{"compound": "monoclinic LaPtF7", "space_group": "P2_1/c", "method": "r²SCAN", "field gradient Vzz (La) [×10²¹ V/m²]": -9.54, "field gradient's asymmetry (La)": 0.49, "quadrupole coupling size (La) [MHz]": 47.5, "highest NQR line (La) [MHz]": 9.93}
{"compound": "cubic ZrCu4Ag", "space_group": "F-43m", "method": "r²SCAN", "reflectance (450 nm) [%]": 53, "reflectance (550 nm) [%]": 62, "reflectance (633 nm) [%]": 59, "reflectance (650 nm) [%]": 59}
{"compound": "monoclinic Pd2AgGa6", "space_group": "C2/m", "method": "r²SCAN", "elastic constant (C46) [GPa]": 1.2}
{"compound": "Y2TiPd9", "space_group": "P4/mmm", "method": "r²SCAN", "mean Bader basin volume (Y) [Å³]": 13.1, "mean Bader basin volume (Ti) [Å³]": 9.8, "mean Bader basin volume (Pd) [Å³]": 17.8}
{"compound": "tetragonal Mg2Ni", "space_group": "I4/mcm", "method": "r²SCAN", "wavelength (dip in reflectance) [nm]": 530, "reflectance (dip in reflectance) [%]": 52}
{"compound": "Hf2ON2", "space_group": "P1", "method": "r²SCAN", "hole mass (at 6° from [110]) [m_e]": 1.9, "hole mass (at 17° from [101]) [m_e]": 3.1, "hole mass (at 16° from [011]) [m_e]": 3.7}
{"compound": "rhombohedral AgTeSe", "space_group": "R3m", "method": "r2SCAN+rVV10", "mean Bader charge (Ag) [e]": 0.28, "mean Bader charge (Te) [e]": 0.13, "mean Bader charge (Se) [e]": -0.40}
{"compound": "Sr3Pd4Ge4", "space_group": "Immm", "method": "r²SCAN", "bulk modulus [GPa]": 77}
{"compound": "monoclinic LiSbBr6", "space_group": "C2/m", "system": "121Sb Mössbauer spectrum", "method": "r2SCAN+rVV10", "isomer shift against InSb (Sb) [mm/s]": 2.65, "quadrupole coupling (Sb) [mm/s]": 0.27, "field gradient Vzz (Sb) [×10²¹ V/m²]": -0.62, "field gradient's asymmetry (Sb)": 0.44}
{"compound": "tetragonal MnInWO6", "space_group": "P4_2nm", "method": "r2SCAN+U shifted to the HSE06 gap", "refractive index at 589 nm (across c)": 2.36, "refractive index at 589 nm (along c)": 2.66}
{"compound": "hexagonal Mn3SbTe3", "space_group": "P6_3/m", "method": "r2SCAN+rVV10", "electrons per atom (filled shells, Mn 3d)": 5.5, "band centre from the Fermi level (filled shells, Mn 3d) [eV]": -3.65, "electrons per atom (filled shells, Sb 5s)": 1.8, "band centre from the Fermi level (filled shells, Sb 5s) [eV]": -9.66, "electrons per atom (filled shells, Sb 5p)": 3.6, "band centre from the Fermi level (filled shells, Sb 5p) [eV]": -3.44}
{"compound": "monoclinic Cs3RbV2Br9", "space_group": "C2/m", "method": "r2SCAN+U+rVV10", "nearest neighbours (V–Br) [Å]": 2.52, "nearest neighbours (Rb–Br) [Å]": 3.19, "nearest neighbours (Cs–Br) [Å]": 3.77}